Calculated properties

Crystal  Symmetry  Theory  Formation energy [eV/atom]
KPbF3  R3c  r2SCAN+rVV10  -2.7
Sc2IrAl3  P63/mmc  r²SCAN  -0.9